First-principles data

Within GGA-PBEsol, Ni at the Σ3 (112)[1-10] symmetric tilt grain boundary in fcc Rh (substituting for Rh, 5.65 solute atoms per nm²) (remark: the functionals differ on the solute's moment) is found to have a m_Ni, magnetic moment of the Ni solute of 0.00 μ_B.